## fluorinated bixbyite Y2O3(111) surface (3.1 bridging F/nm²), surface Y atom (bonded to 5 O and F, and to Cl of the adsorbate; 1.4 Å below the adsorbate-free surface's top heavy atom; one of 2 alike) beside reacted MoO2Cl2 (split into ClMoO2 (on O and Y) and Cl (on Y)), coverage 0.52 per nm²
HSE06 ΔSCF on r2SCAN+rVV10 geometries results
remark: its lab check passed, but had no case like this; other products may be lower; less sure for a transition metal in a compound
Y 3d5/2 BE shift from the substrate signal: 0.68 eV